{"compound": "the gas-phase dissociative electron attachment e⁻ + AlMe2(OH) → AlMe2⁻ + OH", "method": "CCSD(T)//ωB97X-D3(BJ)", "remark": "not checked against measurements", "thermodynamic threshold (T = 0 K) [eV]": 4.68}
{"compound": "the gas-phase dissociative electron attachment e⁻ + NbOCl → NbCl⁻ + O", "method": "ωB97M-V//ωB97X-D3(BJ)", "remark": "not checked against measurements; a ground state's spin is unsure", "thermodynamic threshold (T = 0 K) [eV]": 6.39}
{"compound": "the gas-phase dissociative electron attachment e⁻ + HCS → CH⁻ + S", "method": "B2GP-PLYP-D3(BJ)//ωB97X-D3(BJ)", "remark": "not checked against measurements", "thermodynamic threshold (T = 0 K) [eV]": 4.79}
{"compound": "the gas-phase dissociative ionization e⁻ + BOF → BO⁺ + F + 2 e⁻", "method": "PBE0-D3(BJ)//ωB97X-D3(BJ)", "remark": "not checked against measurements", "thermodynamic threshold (T = 0 K) [eV]": 20.03}
{"compound": "Y(OH)2⁻ + OH channel of dissociative attachment to Y(OH)3 in the gas phase", "method": "PBE0-D3(BJ)//ωB97X-D3(BJ)", "remark": "not checked against measurements", "thermodynamic threshold (T = 0 K) [eV]": 4.44}
{"compound": "gas-phase dissociative ionization e⁻ + Si(OH)2(OEt)2 → Si(OH)2(OEt) + OEt⁺ (rearranged) + 2 e⁻", "method": "PBE0-D3(BJ)//ωB97X-D3(BJ)", "remark": "not checked against measurements", "thermodynamic threshold (T = 0 K) [eV]": 11.38}
{"compound": "gas-phase dissociative electron attachment e⁻ + MoCp(OMe)2 → MoCp(OMe) + OCH3⁻", "method": "B2GP-PLYP-D3(BJ)//ωB97X-D3(BJ)", "remark": "not checked against measurements", "thermodynamic threshold (T = 0 K) [eV]": 1.73}
{"compound": "gas-phase DI channel e⁻ + SeCl2 → 2e⁻ + SeCl⁺ + Cl", "method": "ωB97M-V//ωB97X-D3(BJ)", "remark": "not checked against measurements", "thermodynamic threshold (T = 0 K) [eV]": 11.79}
{"compound": "the gas-phase dissociative ionization e⁻ + SnHMe → SnH + CH3⁺ + 2 e⁻", "method": "r2SCAN-D4//ωB97X-D3(BJ)", "remark": "not checked against measurements", "thermodynamic threshold (T = 0 K) [eV]": 12.26}
{"compound": "reaction AlCl3(CO)(g) + e⁻ → AlCl3⁺(g) + CO(g) + 2e⁻", "method": "PBE0-D3(BJ)//ωB97X-D3(BJ)", "remark": "not checked against measurements", "thermodynamic threshold (T = 0 K) [eV]": 11.76}
{"compound": "the gas-phase dissociative electron attachment e⁻ + SiMe3(CH2Ph) → SiMe3 + CH2Ph⁻", "method": "r2SCAN-D4//ωB97X-D3(BJ)", "remark": "not checked against measurements", "thermodynamic threshold (T = 0 K) [eV]": 2.31}
{"compound": "SiF2(NH2)⁻ + NH2 channel of dissociative attachment to SiF2(NH2)2 in the gas phase", "method": "B2GP-PLYP-D3(BJ)//ωB97X-D3(BJ)", "remark": "not checked against measurements", "thermodynamic threshold (T = 0 K) [eV]": 3.36}
{"compound": "gas-phase dissociative ionization e⁻ + Hthd → (CH3)3CCCHC(O)C(CH3)3⁺ + OH + 2 e⁻", "system": "parent molecule: 2,2,6,6-tetramethyl-3,5-heptanedione (enol)", "method": "PBE0-D3(BJ)//ωB97X-D3(BJ)", "thermodynamic threshold (T = 0 K) [eV]": 12.01}
{"compound": "gas-phase dissociative ionization e⁻ + InMe2(SiMe3) → InMe2 + SiMe3⁺ + 2 e⁻", "method": "PBE0-D3(BJ)//ωB97X-D3(BJ)", "remark": "not checked against measurements", "thermodynamic threshold (T = 0 K) [eV]": 8.78}
{"compound": "gas-phase dissociative ionization e⁻ + GaH3(SMe2) → GaH2(SMe2) + H⁺ + 2 e⁻", "method": "r2SCAN-D4//ωB97X-D3(BJ)", "remark": "not checked against measurements", "thermodynamic threshold (T = 0 K) [eV]": 16.98}
{"compound": "gas-phase dissociative ionization e⁻ + AcOtBu → CH3C(O)OC(CH3)2⁺ + CH3 + 2 e⁻", "system": "parent molecule: tert-butyl acetate", "method": "ωB97M-V//ωB97X-D3(BJ)", "thermodynamic threshold (T = 0 K) [eV]": 9.94}